First-principles data

- amorphous Ta2O5 with 4.7 OH per nm², reaction O-H* + HfCl4 → O-HfCl3* + HCl at a full inhibitor layer of acetylacetone (enol) (bound by Hacac + OH* → C5H7O2* + H2O; 3.1 per nm²), less one molecule per cell,, 1.27 nm² cell: ωB97M-V//r2SCAN+rVV10 (remark: not checked against measurements; from a constrained structure, not a true saddle; one patch of a glass that a learned potential made; the slab has a lower form) transition-state energy referenced to the reactants at infinite separation -1.75 eV, energy barrier with respect to the adsorbed state 0.96 eV, transition-state energy difference between the inhibited and uninhibited surfaces (inhibited − uninhibited, each at its best site) -0.38 eV
- low-density amorphous InGaZnO4 (5.24 g/cm³), In atom (bonded to 4 O at 2.01 to 2.17 Å), defect-free, melt-quenched sample 2: r2SCAN (remark: such values missed their lab check, which had only other elements; a learned potential made the glass) ¹¹⁵In nuclear quadrupole coupling constant (C_Q) 272 MHz, asymmetry parameter of the nuclear quadrupole interaction 0.82
- phosphosilicate glass (PSG) with P:Si = 1:8 (Si32P4O74 model), one H2 molecule, energetically preferred site in one glass model, centered 2.97 Å from the nearest atom of the unperturbed network, closest approach H–O at 2.61 Å, guest at rest: r2SCAN+rVV10 (remark: the glass is a bond-switching model) highest harmonic frequency of the guest (host atoms fixed) 4360 cm^-1, 2nd highest harmonic frequency of the guest (host atoms fixed) 330 cm^-1, 3rd largest harmonic wavenumber of the guest species with the host immobilized 300 cm^-1, 4th highest harmonic frequency of the guest (host atoms fixed) 250 cm^-1, 5th highest harmonic frequency of the guest (host atoms fixed) 230 cm^-1, 6th highest harmonic frequency of the guest (host atoms fixed) 130 cm^-1
- TiN(100) (clean surface), RuO4 adsorbed on a full inhibitor layer of butanethiol (bound by BuSH → C4H9S* + ½ H2; 5.6 per nm²), 10 Pa gas pressure, 1.78 nm² cell: transition-state theory on r2SCAN+rVV10 (remark: not checked against measurements; the reference layer relaxed to a lower form; with estimated vibrations) log10 of the equilibrium fractional coverage by the intact molecule at 250 °C, ignoring reactions -6.4
- inward hopping of N atoms at the stepped (211) facet of Ir, N areal density 1.4 nm⁻², from the energetically preferred site in the top 2.15 Å to that 2.15–4.3 Å below the surface: RPBE + harmonic transition-state theory on rescaled rev-vdW-DF2 geometries and vibrations log₁₀ k (T = 200 °C, k in s⁻¹) -15.7, log₁₀ k (T = 300 °C, k in s⁻¹) -10.7, log₁₀ k (T = 400 °C, k in s⁻¹) -7.2
- a-HfO2/1L-WSe2 heterostructure, Se vacancy (charge -1; spin moment 1 μB; 1.6 Å into the monolayer WSe2 from the interface; nearest its centre are W at 2.4 Å, W at 2.5 Å and W at 2.6 Å) in a stack: PBEsol on HSE06+D3(BJ) geometries (remark: atoms' shifts narrowly missed their lab check; one small model of the interface) defect-induced W 4f core-level binding-energy shift without final-state effects, for an individual atom 2.4 Å from the defect centre -0.40 eV, defect-induced W 4f core-level binding-energy shift without final-state effects, for an individual atom 2.5 Å from the defect centre -0.62 eV, defect-induced W 4f core-level binding-energy shift without final-state effects, for an individual atom 2.6 Å from the defect centre -0.54 eV, initial-state contribution to the defect-induced Se 3d binding-energy shift ΔE_B, averaged over 2 atoms at a distance of 3.1 Å from the defect center -0.31 eV, initial-state contribution to the defect-induced Se 3d binding-energy shift ΔE_B, averaged over 2 atoms at a distance of 3.2 Å from the defect center -0.32 eV, initial-state contribution to the defect-induced Se 3d binding-energy shift ΔE_B, averaged over 2 atoms at a distance of 3.3 Å from the defect center -0.32 eV
- SnAgLu (#189), DFT-r2SCAN optimised crystal structure: PBEsol + Boltzmann transport with a constant relaxation time (remark: the same calculation in r2SCAN missed its lab check on Hall coefficients for a constant mean free path; so anisotropic that a polycrystal's value can lie far from the mean) ordinary low-field Hall coefficient R_H for B ∥ a at 295 K (negative for electrons) -13.6 ×10⁻¹⁰ m³/C, normal Hall coefficient at 295 K in a weak magnetic field parallel to c (negative for n-type conduction) 80.7 ×10⁻¹⁰ m³/C, ordinary Hall coefficient R_0 in the weak-field limit at 295 K, averaged over directions (negative for electron-like carriers) 17.8 ×10⁻¹⁰ m³/C
- free pair of neutral rhodium and osmium atoms, energy: CM frame, scattering: classical, potential: repulsive part, state: lowest found: scalar-relativistic r2SCAN (remark: not checked against measurements) MTCS at 100 eV 4.81 Å², MTCS at 300 eV 3.31 Å², MTCS at 1000 eV 1.99 Å², MTCS at 3000 eV 1.13 Å²
- W (110), bare, Mo(CO)6 adsorbed on a full inhibitor layer of aniline (bound by aniline → C6H6N* + ½ H2; 2.0 per nm²), less one molecule per cell,, simulation cell cross-section 1.48 nm²: r2SCAN+rVV10 (remark: not checked against measurements; the adsorbed molecule has taken so much charge that it has all but reacted) molecular ΔE_ads (negative for binding) -5.40 eV
- free pair of neutral gallium and cadmium atoms, most stable electronic state found, E = 0 for the dissociated atoms: scalar-relativistic LDA (remark: not checked against measurements) interaction energy at a separation of 1.3 Å 42.19 eV, interaction energy at a separation of 1.4 Å 26.99 eV, interaction energy at a separation of 1.5 Å 17.29 eV, interaction energy at a separation of 1.6 Å 11.02 eV, interaction energy at a separation of 1.8 Å 4.232 eV, interaction energy at a separation of 2 Å 1.263 eV
- aqueous conversion of [In(NH2OH)(OH)(H2O)4]²⁺ (octahedral, singlet, ligand bound by 1 O on N, protonated at amine N) to [In(NH2OH)(OH)(H2O)4]²⁺ (octahedral, singlet, ligand bound by 1 amine N, protonated at O on N), ligand, in any protonation state: hydroxylamine: ωB97M-V/SMD//B3LYP-D4 with 12 explicit outer waters and a learned potential's vibrations (remark: not checked against measurements; unsure by about 10 kJ/mol) ΔG⦵ at 25 °C 4.0 kJ mol⁻¹
- a-Ga2O3, Ga atom (neighbours O at 1.84, 1.92, 1.97 and 2.02 Å; H at 1.71 Å; nearest metal Ga at 2.87 Å; 1.7 Å from the defect) at an O vacancy holding one H (charge +1; as H on metal; the missing O was bonded to 3 Ga; nearest metals Ga at 1.7 Å, Ga at 1.9 Å, Ga at 2.5 Å, Ga at 3.1 Å and Ga at 3.5 Å): r2SCAN ΔSCF (remark: not checked against measurements; a learned potential made the glass; without the cell's charged background, about 0.2 eV higher per unit of positive charge) ΔBE(Ga 2p) relative to the Ga mean in the defect-free film 0.53 eV
- O vacancy capturing one H in amorphous In-Zn-O (In:Zn = 1:1), per-site values, averaged: HISS (remark: a learned potential made the glass; not checked against measurements) reaction energy per H for filling the vacancy from H2 gas (negative = favorable), charge state 0 when empty and +1 when filled, Fermi level at the CBM -0.44 eV, reaction energy per H for filling the vacancy from H2 gas (negative = favorable), charge state +2 when empty and +1 when filled, Fermi level at the CBM -0.77 eV
- splitting of chemisorbed SiH2I2 into adsorbed SiH2I and an iodine adatom on Si-terminated NiSi2(111): harmonic transition-state theory on RPBE//rev-vdW-DF2 (remark: the reactant is unbound in this method, so this means little) log10 k_fwd (s⁻¹) at 200 °C 8.4, log10 k_fwd (s⁻¹) at 300 °C 9.1, log10 k_fwd (s⁻¹) at 400 °C 9.6
- gaseous Si(SiCl3)Cl2⁺, singlet, cation of: dichloro(trichlorosilyl)silicon: ωB97X-D3(BJ) ZPE correction 0.298 eV, lowest harmonic frequency 7 cm^-1, maximum harmonic vibrational wavenumber 728 cm^-1
- aqueous cleavage of the Si-O bond of Si(CH(CH3)2)(OH)2-OSiH3 (a cluster model of a low-k film or a silane's monolayer) by HF with H3O⁺, 3 extra explicit H2O, [preassociated etchant] = 1 M, associative mechanism: r2SCAN-D4/SMD//B3LYP-D4 (remark: this method missed its lab check) ΔG(INT3, adduct) vs. separated reactants at 25 °C 47.6 kJ mol⁻¹, product-complex free energy at 25 °C, referenced to the free reactants 10.1 kJ mol⁻¹